[r2SCAN] Al8O5(BO4)(BO3)3 in C2/m, (10-1) surface, ending in 4 O over Al, half a plane of Al2O2B4 and O: surface energy = 1.1 J/m2
[r²SCAN+U] NdNiB5O10 (1 0 -2) in P21/c, top layer O, then Nd: surface energy = 1.0 J/m2
[r2SCAN] Ti6GaN in R-3, (3-2-12) surface, ending in 2 Ti over Ti2GaN: surface energy = 1.9 J/m2
[r2SCAN] La3Pd2ZnIn3 (10-10) in P-62m, top layer La, then Pd: surface energy = 1.1 J/m2
[r2SCAN] CuZrF6 (0 1 0) in P-1, top layer F, then 2 F: surface energy = 0.2 J/m2
[r2SCAN] γ-Li3PS4 (1 1 0), top layer Li, then S, Li and S: surface energy = 0.2 J/m2
[r2SCAN] Y-211 (BaY2CuO5), (0 1 1) surface plane, top layer Cu, then 2 O: surface energy = 1.1 J/m2
[r2SCAN] LaAuGe in P63mc, (10-10) surface, ending in Au (out of AuGe) over Ge (out of AuGe) and 2 La: surface energy = 1.2 J/m2
[r²SCAN+rVV10] CdZn2Te3 (0 1 0) in Cc, top layer CdZnTe, then Te: surface energy = 0.4 J/m2
[r²SCAN+rVV10] (NH4)2PaF7 (1 0 0) in P21/c, top layer H, then a half layer of H2F2 and N: surface energy = 0.4 J/m2
[r²SCAN+rVV10] Ba6Te2Se3S (1 0 0) in C2/m, top layer Ba2TeSe, then Ba2SeS: surface energy = 0.4 J/m2
[r²SCAN+rVV10] MgHg2Te3 (1 1 0) in Cmc21, top layer MgHgTe2, then Hg2Te2: surface energy = 0.3 J/m2
[r2SCAN] Sr2InTaO6 (3 1 -1) in C2/m, top layer O, then O and O: surface energy = 1.3 J/m2
[r2SCAN] Y3Zr3CuTe2 (10-10) in P-62m, top layer Y, then Te: surface energy = 0.9 J/m2
[r2SCAN] Lu3SnC (1 1 0) in Pm-3m, top layer a half layer of Lu, then LuSnC: surface energy = 1.5 J/m2
[r2SCAN] P2Te2O9 (0 1 0) in Cc, top layer O, then Te: surface energy = 0.8 J/m2
[r2SCAN] ThAl3 (10-10) in P63/mmc, top layer Th, then Al: surface energy = 1.3 J/m2
[r2SCAN] CaTa2O6 (0 0 1) in C2/m, top layer a half layer of Ca, then O: surface energy = 1.0 J/m2
[r²SCAN+U] Fe2O(SO4)2 (1 1 0) in C2/m, top layer a half layer of O, then O, S, a half layer of O and Fe: surface energy = 0.5 J/m2
[r²SCAN+U] Ba3CoRu2O9 (0 1 0) in Cmcm, top layer a half layer of Ba2Co2, then O: surface energy = 0.9 J/m2
[r2SCAN] BaHo2PdO5 (1 0 1) in P4/mbm, top layer Ho, then O: surface energy = 1.4 J/m2
[r2SCAN] Ba3Si2B6O16 in P-1, (010) surface, ending in Ba over O: surface energy = 0.7 J/m2
[r2SCAN] PtHg2 (1 0 0) in P4/mmm, top layer a half layer of Hg, then PtHg: surface energy = 0.6 J/m2
[r2SCAN] fcc NpH2 (1 1 1), top layer H, then Np: surface energy = 0.8 J/m2